{"formula": "Ti2MoC2N", "sg": "Imm2", "xc": "DFT-HSE06", "calculated band gap [eV]": 0.0}
{"formula": "Ti2GaN", "sg": "R3m", "case": "(11-20) surface, 8.9 Å film", "xc": "HISS", "calculated band gap [eV]": 0.0}
{"formula": "MgPtIn", "case": "(110) film, about 11 Å thick", "xc": "DFT-HSE06", "calculated band gap [eV]": 0.0}
{"formula": "Sr5N2S2", "sg": "C2/m", "case": "(010) facet, 9.7 Å slab", "xc": "DFT-HSE06", "calculated band gap [eV]": 1.5}
{"formula": "RbMo3Se3", "sg": "P63/m", "case": "(0001) surface, 8.9 Å film", "xc": "HISS+SOC", "calculated band gap [eV]": 0.7}
{"formula": "RbFeS2", "sg": "C2/c", "case": "(001) facet, 9.5 Å slab", "xc": "DFT-PBEsol", "remark": "doubtful: the gap is so narrow that the bands may be crossed or inverted", "calculated band gap [eV]": 0.1}
{"formula": "Hf4AuSnN2", "sg": "P-6m2", "case": "(11-20) facet, 8.1 Å slab", "xc": "r2SCAN+SOC", "calculated band gap [eV]": 0.0}
{"formula": "Co4Ni5Cu", "sg": "Cm", "xc": "DFT-HSE06", "calculated band gap [eV]": 0.0}
{"formula": "Ti2NbB4", "sg": "Immm", "case": "(010) facet, 8.1 Å slab", "xc": "v2-sregTM", "calculated band gap [eV]": 0.0}
{"formula": "Zr5NiZn4", "sg": "P4/mmm", "xc": "DFT-HSE06", "calculated band gap [eV]": 0.0}
{"formula": "CoPt2Ni3", "sg": "P-3m1", "case": "(10-10) facet, 9.1 Å slab", "xc": "DFT-HSE06", "calculated band gap [eV]": 0.0}
{"formula": "Tl2HgGeTe4", "sg": "I-42m", "xc": "HISS+SOC", "calculated band gap [eV]": 0.7}
{"formula": "Sc3RuPt2", "sg": "P-3m1", "xc": "DFT-HSE06", "calculated band gap [eV]": 0.0}
{"formula": "FeCo2B", "sg": "Pnma", "xc": "DFT-r2SCAN", "calculated band gap [eV]": 0.0}
{"formula": "CoC4N2H4Cl2", "sg": "Cmmm", "case": "nanosheet, 1 monolayer", "xc": "DFT-HSE06", "calculated band gap [eV]": 2.7}
{"formula": "CsKO8Cl2", "sg": "R-3m", "xc": "DFT-r2SCAN", "calculated band gap [eV]": 6.7}
{"formula": "cobalt phosphoselenide", "sg": "Pbca", "case": "(001) facet, 5.5 Å slab", "xc": "HLE16", "remark": "doubtful: so small a gap may close between the k-points", "calculated band gap [eV]": 0.0}
{"formula": "Nb3WMo6", "sg": "P21/m", "case": "(010) facet, 9.0 Å slab", "xc": "DFT-PBEsol", "calculated band gap [eV]": 0.0}
{"formula": "MgZrPd2", "sg": "Cmcm", "xc": "DFT (LDA)", "calculated band gap [eV]": 0.0}
{"formula": "Zn2CdBeS2Te2", "sg": "Pm", "xc": "PBE0", "calculated band gap [eV]": 2.3}
{"formula": "InCrBF6", "sg": "P1", "xc": "DFT-HSE06", "calculated band gap [eV]": 3.6}
{"formula": "Mg6PtAg2", "sg": "P-3m1", "case": "(10-10) facet, 16.2 Å slab", "xc": "DFT-HSE06", "calculated band gap [eV]": 0.0}
{"formula": "Ag8In", "sg": "I4/mmm", "xc": "DFT-r2SCAN", "calculated band gap [eV]": 0.0}
{"formula": "TaRh", "sg": "Pmma", "case": "(100) facet, 20.4 Å slab", "xc": "r2SCAN-L", "calculated band gap [eV]": 0.0, "measured": "bulk TaRh (phase not stated): band gap = 0 eV (a metal, no gap)"}